DFT results

Within MACE-MPA-0 (machine-learned potential), a (100) slab of BaGa₂Pt₂ (space group P4/nmm, No. 129) (thickness t = 8.9 Å) is found to have a surface energy γ of 0.68 J/m^2.
Within SOGGA, a (100) slab of BaLi₂SiTe₄ (space group I-42m, No. 121) (thickness t = 7.5 Å) (remark: doubtful: it includes the strain energy of another functional's geometry) is found to have a surface energy γ of 0.33 J/m^2.